DFT results

- Sr6CaHf(BO3)6 (space group R-3): G₀W₀@r2SCAN calculated fundamental band gap from G₀W₀ 7.69 eV
- Mg2InTaO6 (space group R3): G₀W₀@r2SCAN calculated fundamental band gap from G₀W₀ 6.30 eV
- Bi3O2Se3 (space group I4/mmm): G₀W₀@r2SCAN calculated fundamental band gap from G₀W₀ 1.03 eV
- Ba2Bi2O5 (space group P21/c), against: water: G₀W₀@r2SCAN calculated fundamental band gap from G₀W₀ 3.34 eV